Simulation summary

We ran DFT (r2SCAN) on Rb1 Rh1 Te2 [No. 166] (remark: doubtful) and found that its hole effective mass (harmonic mean over directions) is 0.652 mₑ.